LAK on r2SCAN geometries predicts that an O atom (bonded to 2 Ga and 3 Zn at 1.86 to 2.35 Å) in amorphous InGaZnO4 of low density (5.53 g/cm³) (defect-free, quenched sample 3) (remark: such values missed their lab check; a learned potential made the glass) has a C_Q(¹⁷O) of 0.90 MHz.